crystal; system; method; remark; indium-115 isotropic HFC constant [MHz]; axial hyperfine parameter b for indium-115 (with A∥ = a + 2b) [MHz]
cubic indium oxide; oxygen–zirconium defect pair (O_{i}–Zr_{In}), charge 0, spin 1/2, on the In site with 6 O at a mean 2.19 Å, about C1 symmetry, nucleus: In with 6 O at 2.09 to 2.22 Å, 3.8 Å from the atom with the most spin; r2SCAN on HSE06 geometries; "this charge is never the stable one; the isotropic part lacks core polarization"; -48.4; 2.86